Calculated properties

We ran rVV10 on Mo3NbS4Se2Te2 (space group P3m1, No. 156) and found that its bulk elastic modulus is 50 GPa.

We ran rev-vdW-DF2 on PtPbSe (space group Pca21) and found that its enthalpy of formation is -0.31 eV atom⁻¹.

When CdLiRbO2 (space group P3m1, No. 156) is calculated with PBEsol, the volume is 15.3 Å^3/atom.

We ran r2SCAN on ullmannite-type BiIrTe (remark: without LO-TO splitting) and found that its ω_max(Γ) is 183 cm⁻¹.

We ran PBEsol on Ta3W5 (space group I-4m2) and found that its intrinsic resistivity at 300 K is 4.2 μΩ·cm.

When In5LiCa (space group P4/mmm, No. 123) (at the lattice parameters of CaZnIn5) is calculated with AM05, the computed band gap is 0.00 eV.

We ran SCAN on TiSiSb (space group P4/nmm) (remark: doubtful: it includes the strain energy of another functional's geometry) and found that its enthalpy of formation is -0.49 eV atom⁻¹.

We ran PET-OMat-S (machine-learned potential) on Co2Si (space group Fm-3m) (-2% biaxial strain in the (001) plane) (remark: without LO-TO splitting) and found that its ω_max(Γ) is 437 cm⁻¹.